Calculated properties

* monoclinic hafnium titanate(0 0 1) (space group P2_1), film thickness 5.1 Å: PBEsol electron affinity 1.92 eV
* cubic Ca3SiN (space group Pm-3m): LAK volume 22.2 Å³ per atom
* tetragonal V13Ni3 (space group P4/mmm), neutral missing Ni atom (site 2 of 3), 32-site supercell: PBEsol density of states within about 0.4 eV of the Fermi level 1.214 states/eV per atom
* CuAu-ordered Ga2SbAs (space group P-4m2): HSE03 computed band gap 0.49 eV [experimental value: GaAs0.5Sb0.5 (alloy, F-43m): band gap = 0.81 eV]
* orthorhombic Mg3ZnO4 (space group Amm2): PBE volume 12.8 Å³ per atom
* monoclinic Mn2CrO4 (space group C2/c): HSE06 computed widest gap near the Fermi level 2.494 eV, computed gap between filled and empty levels 2.494 eV, largest spin moment on one atom 4.470 μB
* TaWS2Te2 (space group Cm), sheet, 2 layers: vdW-DF-cx (remark: doubtful) work function 5.61 eV
* rhombohedral TaVC2 (space group R-3m): PET-OMat-S (machine-learned potential) formation energy -0.52 eV per atom
* hexagonal TaSiC2 (space group P6_3mc), neutral Si on the C site (4-fold site), 32-atom supercell, referenced to the pure elements: PET-OMAD-S (machine-learned potential) formation energy 2.68 eV
* monoclinic GaAl5PSb4As (space group Pm): PET-OMat-S (machine-learned potential) shear modulus (Hill average) 31.66 GPa, Young's modulus (Hill average) 79.66 GPa, highest zone-centre vibration of the computed cell 374.6 cm⁻¹, energy of mixing from GaAl5PAs5 and GaAl5PSb5 in the Pm structure 7.569 meV/atom
* monoclinic Ni8GeSi3 (space group Pm), substitutional Co impurity at the Ni site (site 5 of 8), 1-in-16 replacement: r2SCAN+rVV10 density of states within about 0.4 eV of the Fermi level 0.414 states/eV per atom
* α-quartz germanium(IV) oxide, substitutional H impurity at the O site, 1-in-18 replacement: PBEsol substitution energy 3.97 eV
* platinum(IV) selenide, ultrathin sheet: PBEsol highest zone-centre vibration of the computed cell 230.1 cm⁻¹
* trigonal Pt3Se4Te2 (space group P3m1), substitutional In impurity at the Pt site (site 3 of 3), 1-in-12 replacement: PET-OMat-S (machine-learned potential) (remark: doubtful: it includes the strain energy of another functional's geometry) substitution energy -0.04 eV
* tetragonal In4As3Sb (space group I-42m): MACE-MPA-0 (machine-learned potential) highest zone-centre vibration of the computed cell 207.7 cm⁻¹
* cubic Mn2IrGe(1 1 0) (space group F-43m), film thickness 4.1 Å: PBEsol net magnetic moment 1.97 μB per atom